DFT results

r²SCAN gives c-BN with 10^18.55 cm⁻³ of Be incorporated during growth at 1700 °C and anion share 1 a log10 of the holes per cm³ of 17.86 and a supersaturation of -0.969 eV. r²SCAN gives Cs₂ZnF₄ (I4/mmm) a mean surface energy of the equilibrium shape of 0.19 J/m², a share of the equilibrium shape on its main form of face of 62 %, a flatness of the equilibrium shape of 2.93, an elongation of the equilibrium shape of 1, a sphericity of the equilibrium shape of 0.72 and a formation energy of a 5 nm particle of -2.803 eV per atom. r²SCAN predicts that Mg₆Al₂O₉ (P3̄1m) has a density of 3.64 g/cm³, an energy above competing phases of 75 meV/atom and a cohesive energy of 5.54 eV/atom. r²SCAN predicts that K₂MgCl₄ (I4/mmm) has a hole self-trapping energy of 1.10 eV and a depth of the self-trapped hole's level of 3.02 eV.